Simulation summary

Compound & Symmetry & System & Theory & Remark & Defect formation energy [eV] \\
\hline
monoclinic ordered Sc0.4In0.4Al0.2N & C2/m & Al_In^{0} center, 30 atoms per supercell, pure elements as reference & GGA-PBEsol & - & -2.53 \\
tetragonal Be2Li2GeS & P4mm & V_S^{0} center, 24 atoms per supercell, pure elements as reference & PBE+D3(BJ) & doubtful: it includes the strain energy of another functional's geometry & 3.69 \\